1. Cu(111) (clean surface), reaction Ru(C6H6)(chd) → C12H13Ru* + H* (by C-H scission; Ru(C6H6)(chd) = (benzene)(1,3-cyclohexadiene)ruthenium), A = 0.88 nm², P = 10 Pa: transition-state theory on r2SCAN+rVV10 (remark: this method missed its lab check on sticking probabilities) Arrhenius activation energy referenced to the adsorbed state at 250 °C 0.74 eV, log10 of the prefactor of the reaction from the adsorbed state in s⁻¹ at 250 °C 12.6, log10(k/s⁻¹) from the adsorbed state at 250 °C 5.5, log10 of the reverse rate constant in s⁻¹ at 250 °C 4.1, log10 of the reactive sticking coefficient at 250 °C -3.3
2. amorphous HfO2 film surface with an areal OH density of 6.7/nm², bis(ethylbenzene)molybdenum adsorbed, simulation cell cross-section 1.19 nm²: rev-vdW-DF2//r2SCAN+rVV10 (remark: not checked against measurements; crowded by its periodic images; one patch of a glass that a learned potential made) E_ads of the molecule (negative = bound) -1.15 eV
3. TiN(111) capped by 1 ML O in the next-layer N positions, with one in three O bearing H, reaction O-[C6H11]* + Hf(NMe2)4 → O-Hf(NMe2)3* + [C6H11]NMe2 (Hf(NMe2)4 = tetrakis(dimethylamido)hafnium) at a full inhibitor layer of 3-hexyne (bound by hexyne + H* → C6H11*; 3.1 per nm²), less one molecule per cell,, simulation cell cross-section 1.62 nm²: rev-vdW-DF2//r2SCAN+rVV10 (remark: not checked against measurements; a surface atom is drawn up, over an unknown barrier; from a constrained structure, not a true saddle; other bonds change too) ΔETS (vs. separated reactants) 3.00 eV, energy barrier with respect to the adsorbed state 3.54 eV
4. W(110) (clean surface), reaction [C4H9S]* + Al(iBu)3 → iBu* + [C4H9S]Al(iBu)2 (Al(iBu)3 = triisobutylaluminium) at a full inhibitor layer of butanethiol (bound by BuSH → C4H9S* + ½ H2; 6.1 per nm²), A = 1.48 nm², P = 10 Pa: transition-state theory on optB88-vdW//r2SCAN+rVV10 (remark: not checked against measurements; an inhibitor lifts off the surface, over an unknown barrier; from a constrained structure, not a true saddle; the final products' energy is unknown; with estimated vibrations) log₁₀ of the net reaction rate per surface site (s⁻¹) at 150 °C, side reactions ignored -60.9, log₁₀ of the net reaction rate per surface site (s⁻¹) at 250 °C, side reactions ignored -50.0, log₁₀ of the net reaction rate per surface site (s⁻¹) at 350 °C, side reactions ignored -42.5
5. amorphous SiO2 with adsorbed O-Co(CO)2* (OH density 4.1 per nm²) from the reaction of CpCo(CO)2 with O-H* that releases cyclopentadiene, reaction Co(CO)2* + H2 → Co(CO)(H2)* + CO, A = 1.45 nm², P = 10 Pa: transition-state theory on r2SCAN+rVV10 (remark: not checked against measurements; a lower path may exist; no saddle was found; one patch of a glass that a learned potential made; the precursor's own reaction is doubtful; the slab has a lower form) log₁₀ of the net reaction rate per surface site (s⁻¹) at 150 °C, side reactions ignored -10.7, log₁₀ of the net reaction rate per surface site (s⁻¹) at 250 °C, side reactions ignored -7.7, log₁₀ of the net reaction rate per surface site (s⁻¹) at 350 °C, side reactions ignored -5.6, log₁₀ of the net reaction rate per surface site (s⁻¹) at 450 °C, side reactions ignored -4.2
6. (0001)-oriented Ru with a (2×2) superstructure of hcp-bound O (one O per four surface Ru atoms), reaction [C6H6N]* + MoCl5 → Cl* + [C6H6N]MoCl4* at a full inhibitor layer of aniline (bound by aniline → C6H6N* + ½ H2; 4.0 per nm²), A = 1.76 nm², P = 10 Pa: transition-state theory on rev-vdW-DF2//r2SCAN+rVV10 (remark: not checked against measurements; an unconfirmed saddle; each molecule is taken to wait as the bound ion; the adsorbed precursor is ionized, so this holds only at about one per cell; with estimated vibrations) log10(k/s⁻¹) from the adsorbed state at 400 °C -6.1
7. amorphous MoO3 with 4.1 OH per nm² (a model of molybdenum's native oxide), reaction O-H* + MoO2Cl2 → O-MoO2Cl* + HCl at a full inhibitor layer of pyridine (bound by pyridine → C5H4N* + H*; 2.0 per nm²), 1.46 nm² cell, gas at 10 Pa: transition-state theory on r2SCAN+rVV10 (remark: not checked against measurements; a structure isn't fully relaxed; from a constrained structure, not a true saddle; its electronic state is in doubt; one patch of a glass that a learned potential made; with estimated vibrations) log₁₀ of the net reaction rate per surface site (s⁻¹) at 250 °C, side reactions ignored 3.4, log₁₀ of the net reaction rate per surface site (s⁻¹) at 400 °C, side reactions ignored 4.1, log₁₀ of the net reaction rate per surface site (s⁻¹) at 550 °C, side reactions ignored 3.7
8. amorphous Al2O3 film surface with an areal OH density of 7.2/nm², reaction O-[C3H9Si]* + WOCl4 → O-WOCl3* + [C3H9Si]Cl at a full inhibitor layer of (dimethylamino)trimethylsilane (bound by SiMe3(NMe2) + H* → SiC3H9* + C2H7N; 2.7 per nm²), less one molecule per cell,, A = 1.11 nm², P = 10 Pa: transition-state theory on optB88-vdW//r2SCAN+rVV10 (remark: not checked against measurements; one patch of a glass that a learned potential made; the slab has a lower form; with estimated vibrations) log₁₀ of the net reaction rate per surface site (s⁻¹) at 250 °C, side reactions ignored -0.3, log₁₀ of the net reaction rate per surface site (s⁻¹) at 400 °C, side reactions ignored 0.0, log₁₀ of the net reaction rate per surface site (s⁻¹) at 550 °C, side reactions ignored -0.1